DFT results

At the r²SCAN level, Ti2VMoN2 (space group Imm2) (+2% uniaxial strain along [010]) shows a volume of 12.0 Å³ per atom. According to PBE, ZrRu6Ge3Si3 (space group P-6m2) has a volume of 15.2 Å³ per atom. At the SevenNet-l3i5+D3(BJ) (machine-learned potential) level, Sn2LaTaO6 (space group C2/m) shows a volume of 15.6 Å³ per atom. At the AM05 level, Hg4ZnS2Se3 (space group Imm2) shows a volume of 26.6 Å³ per atom. According to PET-OMat-S (machine-learned potential), Cs2Au2Br5Cl (space group Fmm2) (+3% biaxial strain in the (001) plane) has a volume of 38.8 Å³ per atom. At the MACE-MPA-0+D3(BJ) (machine-learned potential) level, Ga6AsN5 (space group P31m) shows a volume of 13.0 Å³ per atom. According to PET-OMAD-S (machine-learned potential), Sr6GaAs5 (space group P63/mcm) has a volume of 33.3 Å³ per atom. According to PBEsol, SnSi2Ge3 (space group Imm2) (-2% uniaxial strain along [010]) has a volume of 23.1 Å³ per atom. According to PW91, LaH2F (space group P6/mmm) has a volume of 17.6 Å³ per atom. At the PET-MAD-S 1.6 (machine-learned potential) level, GeSi2O6 (space group C2) shows a volume of 13.0 Å³ per atom. According to SCAN, GaAlSb2 (space group P3m1) has a volume of 29.0 Å³ per atom. According to PBEsol, LiCu4PBi2 (space group P4/mmm) has a volume of 20.7 Å³ per atom.